When an In atom (neighbours O at 2.08, 2.17, 2.35 and 2.48 Å; nearest metal Ga at 2.97 Å; 1.99 Å from the defect) with the most spin in its sphere at an O vacancy holding one H (charge 0; as H on metal; the missing O was bonded to 1 In, 1 Ga and 1 Zn; nearest metals Ga at 1.8 Å, In at 2.0 Å, Zn at 2.5 Å, Zn at 2.8 Å and Ga at 3.6 Å) in InGaZnO₄ (amorphous) is calculated with LAK on r2SCAN geometries (remark: a learned potential made the glass; it may ionize in a larger cell; this form is never the stable one in HSE06), the spin-up minus spin-down s-electron count in the atomic PAW sphere is 0.192 electrons, the p contribution to the atom's net spin in its projector augmented-wave (PAW) sphere is 0.080 electrons and the n_d↑ − n_d↓ in the atom's PAW sphere is 0.003 electrons.